interstitial H in amorphous In-Si-O with an In/Si atomic ratio of 5/1, 155-atom cell, configuration 2 / HISS + transition-state theory with r2SCAN prefactors (remark: a learned potential made the glass; the activation energy is too high, to judge by measurements on In-Ga-Zn oxides) / activation energy of the defect's diffusivity (charge +1, 100 to 400 °C) 1.47 eV / log10 of the diffusivity's Arrhenius prefactor in cm²/s (charge +1, 100 to 400 °C) -1.0
interstitial H in amorphous In2O3 (in cells of 150 atoms), 150-atom cell, configuration 5 / HSE06 + transition-state theory with r2SCAN prefactors (remark: a learned potential made the glass; the activation energy is too high, to judge by measurements on In-Ga-Zn oxides) / activation energy of the defect's diffusivity (charge +1, 100 to 400 °C) 1.19 eV / log10 of the diffusivity's Arrhenius prefactor in cm²/s (charge +1, 100 to 400 °C) -0.6
H interstitial in 3:1:2 (In:Si:Zn) amorphous In-Si-Zn oxide, 145-atom cell, configuration 6 / HSE06 + transition-state theory with r2SCAN prefactors (remark: a learned potential made the glass; the activation energy is too high, to judge by measurements on In-Ga-Zn oxides) / activation energy of the defect's diffusivity (charge +1, 100 to 400 °C) 1.04 eV / log10 of the diffusivity's Arrhenius prefactor in cm²/s (charge +1, 100 to 400 °C) -2.1
interstitial H in amorphous In-Sn oxide (In:Sn = 5:1), 155-atom sample no. 1 / HISS + transition-state theory with r2SCAN prefactors (remark: a learned potential made the glass; the activation energy is too high, to judge by measurements on In-Ga-Zn oxides) / activation energy of the defect's diffusivity (charge +1, 100 to 400 °C) 1.48 eV / log10 of the diffusivity's Arrhenius prefactor in cm²/s (charge +1, 100 to 400 °C) -1.6
interstitial H in amorphous In-W oxide (In:W = 5:1), 165-atom sample no. 4 / HISS + transition-state theory with r2SCAN prefactors (remark: a learned potential made the glass; the activation energy is too high, to judge by measurements on In-Ga-Zn oxides) / activation energy of the defect's diffusivity (charge +1, 100 to 400 °C) 1.49 eV / log10 of the diffusivity's Arrhenius prefactor in cm²/s (charge +1, 100 to 400 °C) -1.3
interstitial H in amorphous Sn-Zn-O with an Sn/Zn atomic ratio of 1/1, 155-atom cell, configuration 6 / HISS + transition-state theory with r2SCAN prefactors (remark: a learned potential made the glass; the activation energy is too high, to judge by measurements on In-Ga-Zn oxides) / activation energy of the defect's diffusivity (charge +1, 100 to 400 °C) 1.24 eV / log10 of the diffusivity's Arrhenius prefactor in cm²/s (charge +1, 100 to 400 °C) -1.1
H interstitial in amorphous In-Ga-Sn-Zn-O with atomic ratio In:Ga:Sn:Zn = 2:1:1:2, mean over samples / DD-PBE0 + transition-state theory with r2SCAN prefactors (remark: a learned potential made the glass; the activation energy is too high, to judge by measurements on In-Ga-Zn oxides) / activation energy of the defect's diffusivity (charge +1, 100 to 400 °C) 1.31 eV
H interstitial defect in amorphous InGaZnO<sub>4</sub>, cooling rate = 3 K/ps, 168-atom cell, configuration 6 / HISS + transition-state theory with r2SCAN prefactors (remark: a learned potential made the glass; the activation energy is too high, to judge by measurements) / activation energy of the defect's diffusivity (charge +1, 100 to 400 °C) 1.46 eV / log10 of the diffusivity's Arrhenius prefactor in cm²/s (charge +1, 100 to 400 °C) -1.6